{"compound": "a-Al₂SiO₅", "system": "reaction Si-O + NH3 → Si-NH2 + H-O of one molecule with one Si-O bond, one site chosen for a low-lying TS, bond length 1.61 Å, attacked Si neighbors: 4 O, leaving O neighbors: 1 Si + 1 Al, Si–O–Al angle: 122°", "method": "r²SCAN+rVV10", "remark": "barely checked against measurements; a learned potential made the glass; other bonds change too; probably about 0.2 eV too low, to judge by coupled cluster on molecules; the search is unsure in glasses with a metal; the attacked bond doesn't fully break", "energy of the transition state with respect to the separated reactants (free molecule and glass) [eV]": 0.52}
{"compound": "the gas-phase dissociation BMe2(iPr)⁺ → BMe(iPr) + CH3⁺", "method": "ωB97M-V//ωB97X-D3(BJ)", "remark": "not checked against measurements", "ΔE_diss(0 K) [eV]": 5.32}
{"compound": "MoF₅ on F-precovered Mo(110) (7.1 F/nm²)", "system": "simulation cell of 1.12 nm² in the surface plane", "method": "rev-vdW-DF2", "remark": "this method missed its lab check on clean surfaces; the layer rearranges into a higher form than its reference, and a lower one may exist; it may split as it lands", "E_ads (negative if bound) [eV]": -3.32}
{"compound": "wurtzite AlN with B on 16.7% of the cation sites", "system": "stress-free, one quasi-random Al40B8N48 cell, uniform polarization reversal through the layered hexagonal structure", "method": "r2SCAN", "remark": "not checked against measurements", "ferroelectric switching barrier [meV per formula unit]": 300.5, "ΔE between final and initial polarization states, E_final − E_initial, with dopants kept on their original sites [meV per formula unit]": 1.5}
{"compound": "the reaction cyclo[CH(SiH)CHCHCHCH]* → cyclo[CH(Si)CHCHCHCH]* + H* on Si-terminated PtSi(011) (axes b < a < c)", "method": "rev-vdW-DF2", "remark": "not checked against measurements", "reaction energy at infinite separation of the adsorbed species [eV]": -0.25}
{"compound": "CH substituting for Te in freestanding single-layer GaTe", "method": "r²SCAN+rVV10", "remark": "not checked against measurements", "formation energy when neutral (from graphite, H2 gas and solid Te) [eV]": 2.43}
{"compound": "clean Cu(100)", "system": "ordered monolayer of the thiol C12H23F3S (R-SH → RS* + ½ H2, R = 12,12,12-trifluorododecyl), packing density 3.94 molecules/nm², 1 per supercell", "method": "rev-vdW-DF2", "remark": "this kind of calculation missed its lab check; without the metal adatoms that real thiolates bind; such tilts were far too large", "polar angle of the tail axis measured from the substrate normal [deg]": 46}
{"compound": "reaction MoOCl4(g) + 11/4 SiH3CH3(g) → MoSi2(s) + 3/4 SiCl4(g) + CO(g) + 17/4 H2(g) + 7/4 CH4(g) + HCl(g)", "method": "rev-vdW-DF2", "remark": "this method missed its lab check, putting depositions too far uphill", "electronic energy change of the reaction, ΔE [eV]": -1.30, "reaction free energy ΔG(T = 200 °C, p_i = 1 bar for each gas) [eV]": -4.19, "reaction free energy ΔG(T = 300 °C, p_i = 1 bar for each gas) [eV]": -4.72, "reaction free energy ΔG(T = 400 °C, p_i = 1 bar for each gas) [eV]": -5.26}
{"compound": "gas-phase reaction Al(dmap)I2 → Al(dmap)I + I", "system": "dmap: 1-dimethylamino-2-propoxide", "method": "a collision-limit estimate on ωB97M(2)//PBE0-D3(BJ) with Lindemann falloff", "remark": "not checked against measurements", "log₁₀ k_ub (s⁻¹), upper bound at T = 300 °C and p(N₂) = 100 Pa": -16.6}
{"compound": "gaseous AlCl2(Me-amd)", "system": "name: dichloro(N,N'-dimethylacetamidinato)aluminium", "method": "r²SCAN-D4//ωB97X-D3(BJ)", "remark": "not checked against measurements; the ion is at best metastable", "vertical detachment energy of the anion [eV]": 1.18}
{"compound": "hydroxylated (1̄11) face of monoclinic-phase HfO₂ with singly coordinated OH at 2.3 nm⁻² and bridging OH at 2.3 nm⁻²", "system": "band of the torsion of OH bonded to Hf (mixed with the Hf-O stretch of OH bonded to Hf; one mode per cell) at the reacting site before the step O-H* + SiMe3(NMe2) → O-SiMe3* + HNMe2, lateral cell size 1.3 nm²", "method": "PBEsol", "remark": "not checked against measurements; rough, from few k-points", "IR intensity per cell summed over both in-plane directions [km/mol]": 41}
{"compound": "gas-phase reaction Zr(NMe2)3(O2CH) → ZrH(NMe2)3 + CO2", "method": "transition-state theory on r²SCAN-D4//PBE0-D3(BJ)", "remark": "not checked against measurements; the saddle lies below the separated products", "base-10 logarithm of the high-pressure limiting rate constant (in s⁻¹) at 200 °C": -6.1, "base-10 logarithm of the high-pressure limiting rate constant (in s⁻¹) at 300 °C": -2.7, "base-10 logarithm of the high-pressure limiting rate constant (in s⁻¹) at 400 °C": -0.3}